Calculations on monoclinic LiClO2 in C2/m with derived from perturbation theory for the dielectric response (r2SCAN) yield a birefringence within the layers of 0.285.
With DFT-r2SCAN, we obtain for zinc-blende BePo in F-43m an energy of formation of -0.13 eV/atom.